Compound & System & Method & Remark & ¹⁷O QCC (C_Q) [MHz] \\
\hline
InGaZnO$_{4}$ in the amorphous state & O atom (bonded to 5 Zn; 3.95 Å from the defect) at interstitial H (charge +1; as a hydroxyl; nearest metals Zn at 2.3 Å, Ga at 2.4 Å, Zn at 2.8 Å, In at 3.0 Å and Ga at 3.1 Å) & LAK on r2SCAN geometries & such values missed their lab check; a learned potential made the glass; the structure isn't a minimum in HSE06; includes a lasting rearrangement of the glass; the sign means little, as η is near 1 & 1.33 \\